| Compound | Symmetry | Theory | Small-sphere absorption in water over the 400–700 nm range [μm²/μm³] | Small-sphere absorption in water over the 700–1350 nm range [μm²/μm³] |
|---|---|---|---|---|
| tetragonal PtAgAu₂ | P4/mmm, #123 | r2SCAN meta-GGA | 22 | 4.9 |
| orthorhombic Ba₃Zn₂Sn₃ | Cmcm, #63 | r2SCAN meta-GGA | 12 | 3.1 |
| FeNiP | I-4m2 | r2SCAN meta-GGA | 16 | 4.4 |
| monoclinic CaZnGa | C2/m, #12 | r2SCAN meta-GGA | 16 | 5.1 |
| tetragonal LaCo₂B₂ | I4/mmm, #139 | r2SCAN meta-GGA | 18 | 6.0 |
| hexagonal Zn₃GaAl₃ | P6₃/m, #176 | r2SCAN meta-GGA | 1.7 | 0.45 |
| monoclinic Mg₃NiIn | C2/m, #12 | r2SCAN meta-GGA | 14 | 3.7 |
| orthorhombic Ti₄SiN₂ | Cmcm, #63 | r2SCAN meta-GGA | 16 | 5.3 |
| monoclinic Mg₂PdAu₂ | C2/m, #12 | r2SCAN meta-GGA | 29 | 2.8 |
| Nb3Ga2C | P4132 | r2SCAN meta-GGA | 12 | 3.4 |
| rhombohedral LiSc₂MgHg₄ | R-3m, #166 | r2SCAN meta-GGA | 16 | 6.7 |
| orthorhombic Sc₅Au₆Al | Immm, #71 | r2SCAN meta-GGA | 23 | 7.1 |